Formula & Space group & Method & Remark & Result \\
\hline
ZrTaSi$_{2}$ & Pmmm, #47 & MACE-MPA-0 (machine-learned potential) & without LO-TO splitting & top optical phonon 351 cm-1 \\
Fe3Co2Ni & P4/mmm & r²SCAN & - & density of states within about 0.2 eV of the Fermi level 0.801 states/eV per atom; spin polarisation near the Fermi level -66.23 %; largest spin moment on one atom 3.001 μB \\